Simulation summary

a-In–Ga–Zn–O with cation ratio In:Ga:Zn = 5:1:3, Zn atom (bonded to 4 O; 2.05 Å from the defect) at an O vacancy (charge +2; the missing O was bonded to 1 In, 1 Ga and 1 Zn; nearest metals Ga at 1.8 Å, Zn at 2.1 Å, In at 2.4 Å, Zn at 3.3 Å and In at 3.4 Å) / HSE06 on r2SCAN geometries (remark: such values missed their lab check; a learned potential made the glass) / C_Q(⁶⁷Zn) 45.4 MHz